{"formula": "FeMnTe₂", "sg": "P4̄m2, #115", "xc": "r2SCAN+rVV10", "elastic tensor component C11 [GPa]": 48.5, "elastic tensor component C12 [GPa]": 6.0, "elastic tensor component C13 [GPa]": 11.3, "elastic tensor component C33 [GPa]": 26.9, "elastic tensor component C44 [GPa]": 10.4, "elastic tensor component C66 [GPa]": 15.2}
{"formula": "CuLa₃Zn₂", "sg": "P4/mmm, #123", "xc": "r2SCAN", "heat of formation [eV per atom]": -0.3}